the RPA on formation and cohesion (on r2SCAN's orbitals) predicts that yttrium oxycyanamide in P-3m1 has a ΔE_f^RPA of -2.36 eV/atom and a RPA cohesive energy of 6.66 eV/atom.
r2SCAN+rVV10 gives CoTe5Zn3 in P3 a heat of formation of -0.38 eV/atom.
r2SCAN+U gives Cu4Fe2O5 in I-42d a heat of formation of -0.85 eV/atom.
r2SCAN+rVV10 gives the (10-2) facet of niobium trisulfide-HP a workfunction of 4.69 eV.
DFT-HSE06 predicts that Cu2Mn2Te6W in P-421m has a computed E_g of 1.30 eV.
spin-polarised G0W0@HSE06 predicts that Cu2O3 in R-3c has an E(lowest unoccupied d) − E_CBM (G₀W₀/HSE06) of 0.00 eV.
r2SCAN+U predicts that CrDyO6Te in P-31c has a cell volume per atom of 12.2 Å³ per atom.
r2SCAN+rVV10 predicts that Bi6Cl6NiO12Sr5 in Amm2 has a computed E_g of 1.72 eV.
r2SCAN+rVV10 gives MgMnSe6Ta2 in P1 (remark: the magnetic order is undecided) a maximum on-site magnetic moment of 4.33 Bohr magnetons, a saturation magnetisation μ_0M_s of 0.11 T, a modulus of the electron spin polarization P(E_F) of 5 % and a magnetic energy difference ΔE = E_other − E_FM (lowest-energy other order) of -26 meV per magnetic atom.
In experiments on Bi2O3 (P21/c), the cohesive energy is 1735.6 kJ/mol, or 3.5977 eV per atom (298 K, standard enthalpy of atomisation). In experiments on Bi2O3 (α, P21/c), the density is 9.39 g/cm³. r2SCAN+rVV10 predicts that bismuth oxide in P-1 (non-spin-polarized) has a calculated density of 9.49 g/cc and a cohesive energy of 3.99 eV/atom.
r2SCAN+rVV10 predicts that Pd5Te4 in P4/mmm has a total magnetic moment per atom of 0.00 Bohr magnetons per atom.
DFT-r2SCAN gives CuGaMoO5 in Pc a total magnetic moment per atom of 0.00 Bohr magnetons per atom.